LaCuMgS3 [P2_1/m, monoclinic], temp. 300 K by DFT-r2SCAN -> phonon frequency at 50% of cumulative κ_lat (grain size 100 nm) 56 1/cm, phonon frequency at 90% of cumulative κ_lat (grain size 100 nm) 172 1/cm
Sr2SnO2Se2 [C2/m, monoclinic], temp. 600 K by DFT-r2SCAN -> phonon frequency at 50% of cumulative κ_lat (grain size 100 nm) 63 1/cm, phonon frequency at 90% of cumulative κ_lat (grain size 100 nm) 363 1/cm